DFT results

| compound | symmetry | theory | result |
|---|---|---|---|
| Nb7Ge | Pm-3, no. 200 | PBEsol | lowest optical phonon at the zone centre (negative if imaginary) 122.7 cm⁻¹ |
| CaHg2Sb2 | P-3m1, no. 164 | PET-OMAD-S (machine-learned potential) | elastic constant C11 69.49 GPa; elastic constant C12 39.97 GPa; elastic constant C13 26.67 GPa; elastic constant C33 53.72 GPa; elastic constant C44 -1.07 GPa |